Computed values

With HSE06@PBE, we obtain for a 2D sheet of Bi1 S1 Sb1 Te2 (R3m) (3L) a calculated bandgap energy of 0.60 eV.
Calculations on a sheet of Hf4S4TeSe3 with GGA-PBE (remark: doubtful) yield an electron affinity χ of 5.04 eV.
Calculations on a 2D sheet of F4 Sn1 (I4/mmm) (thickness 1 layer) with r²SCAN+D3(BJ) yield an electron affinity χ of 6.27 eV.
With AM05, we obtain for a neutral missing Pb atom in rock-salt PbSe (Fm-3m) (periodic cell with 32 atoms) (remark: doubtful) a net μ<sub>spin</sub> per cell of 0.479 μ_B and a largest single-site spin moment (m<sub>max</sub>) of 0.021 μ_B.